compound  space group  theory  result
Ta2Mn4O9  P-3c1  r²SCAN+U  bulk-to-shear modulus ratio 2.83; speed of sound (longitudinal) 5.84 km s⁻¹; shear sound velocity 2.86 km s⁻¹; average speed of sound 3.21 km s⁻¹; Debye temperature 421 K; glass limit of κ_lat 1.2 W m-1 K-1
CuMn2Zr3  P4/mmm  DFT (r2SCAN)  Zr 4d projected DOS at the Fermi level (states/eV per Zr atom) 0.85; Mn 3d projected DOS at the Fermi level (states/eV per Mn atom) 0.49; Cu 3d projected DOS at the Fermi level (states/eV per Cu atom) 0.13
Au2CaGe2  I4/mmm  DFT (r2SCAN)  unscreened Drude plasma energy 5.86 eV; unscreened plasma energy (minimum over polarisation directions) 5.24 eV; energy of the lowest plasmon mode 13.93 eV; solar absorptance at zero transmittance 43 %; visible light transmittance of a 10 nm film 33 %; width of the hyperbolic region 0.00 eV
Al4AuRh3  P4/mmm  DFT (r2SCAN)  optical absorption per unit volume of a small spherical particle in water between 400 and 700 nm 22 μm²/μm³; optical absorption per unit volume of a small spherical particle in water between 700 and 1350 nm 5.7 μm²/μm³
(NH4)2SO3·H2O  P2_1/c  r²SCAN+rVV10 shifted to the HSE06 gap  direct optical absorption onset E_onset at 1 μm⁻¹ 6.41 eV; theoretical absorption onset relative to the band gap 0.14 eV; direct optical absorption onset E_onset at 10 μm⁻¹ 6.63 eV; direct optical absorption coefficient α at λ = 589 nm 0.00 per μm; ideal PCE at 0.5 μm absorber thickness (direct transitions only) 0.0 %
Al6Cu6Y  Immm  DFT (r2SCAN)  single-crystal elastic constant C11 226 GPa; single-crystal elastic constant C12 61.4 GPa; single-crystal elastic constant C13 75.6 GPa; single-crystal elastic constant C22 280 GPa; single-crystal elastic constant C23 41.1 GPa; single-crystal elastic constant C33 258 GPa
Y3Pd2Zn  P-3m1  DFT (r2SCAN)  plasma frequency 4.19 eV; RMS Fermi velocity 4.97 ×10⁵ m/s; ρ0 × λ 14.9 ×10⁻¹⁶ Ω m²; smallest principal plasma frequency 3.80 eV; max. plasma freq. 4.37 eV; product of resistivity and electron mean free path along the most favourable axis 13.7 ×10⁻¹⁶ Ω m²
LiCr3Cl8  R-3m  r²SCAN+U+rVV10  atomic volume 21 A^3/atom
C7H6BrN3O  P-1  r²SCAN+rVV10  K0 16 GPa
Pd3PtAl3Si  R3  DFT (r2SCAN)  average Bader volume of Pd 19.6 Å^3; average Bader volume of Pt 25.0 Å^3; average Bader volume of Al 5.9 Å^3; average Bader volume of Si 12.6 Å^3
Cu2Pd9Mo  P4/mmm  DFT (r2SCAN)  avg. Bader charge (Mo) 1.09 e; avg. Bader charge (Pd) -0.18 e; avg. Bader charge (Cu) 0.28 e
Fr2O  R-3m  r²SCAN+rVV10  shortest Fr–O bond length 2.89 Å
ZrF4·3H2O  P2_1/c  r²SCAN+rVV10  K0 32 GPa
VMnF5  C2/c  r²SCAN+U shifted to the HSE06 gap  refractive index in the long-wavelength limit 1.52; high-frequency dielectric constant 2.32; n at 589 nm 1.54; long-wavelength refractive-index anisotropy 0.098; refractive-index anisotropy at 589 nm 0.109; Abbe number 49
NaGeSe2  P2/m  r²SCAN+rVV10  shortest Ge–Se bond length 2.29 Å; shortest Na–Se bond length 2.92 Å
GaZn4Pd3La2  P-4m2  DFT (r2SCAN)  interband imaginary permittivity ε″ at 0.5 eV 136; interband imaginary permittivity ε″ at 0.75 eV 54; interband imaginary permittivity ε″ at 1 eV 37; interband imaginary permittivity ε″ at 1.25 eV 37; interband imaginary permittivity ε″ at 1.5 eV 23; interband imaginary permittivity ε″ at 2 eV 14
C24H24MnN6O4  P-1  r²SCAN+rVV10  K0 20 GPa
CaMgPt  P-62m  DFT (r2SCAN)  principal EFG component Vzz at the Ca site -1.18 ×10²¹ V/m²; Ca-site field-gradient asymmetry parameter 0.17; magnitude of the Ca quadrupole coupling constant 1.17 MHz; highest nuclear quadrupole resonance frequency of calcium 0.249 MHz; principal EFG component Vzz at the Mg site -0.72 ×10²¹ V/m²; Mg-site field-gradient asymmetry parameter 0.55
Na3P11  Pbcn  hybrid DFT (HSE06)  theoretical bandgap energy 2.6 eV
ErSi  Pnma  DFT (r2SCAN)  plasma frequency 3.80 eV; RMS Fermi velocity 5.24 ×10⁵ m/s; ρ0 × λ 18.3 ×10⁻¹⁶ Ω m²; smallest principal plasma frequency 2.47 eV; max. plasma freq. 5.41 eV; product of resistivity and electron mean free path along the most favourable axis 9.18 ×10⁻¹⁶ Ω m²
SnCaS2  P2_1/m  r²SCAN+rVV10  single-crystal elastic constant C44 24.8 GPa; single-crystal elastic constant C55 21.5 GPa; single-crystal elastic constant C66 51.3 GPa; single-crystal elastic constant C15 -4.8 GPa; single-crystal elastic constant C25 -6.2 GPa; single-crystal elastic constant C35 -5.7 GPa
AuPtTi2  P4/mmm  DFT (r2SCAN)  interband imaginary permittivity ε″ at 3 eV 14; interband imaginary permittivity ε″ at 5 eV 11
VRh3Zn2  P4/mmm  DFT (r2SCAN)  V 3d projected DOS at the Fermi level (states/eV per V atom) 0.91; Rh 4d projected DOS at the Fermi level (states/eV per Rh atom) 0.41; Zn 3d projected DOS at the Fermi level (states/eV per Zn atom) 0.011
BiSn4In  C2/m  DFT (r2SCAN)  interband imaginary permittivity ε″ at 3 eV 9.1; interband imaginary permittivity ε″ at 5 eV 2.4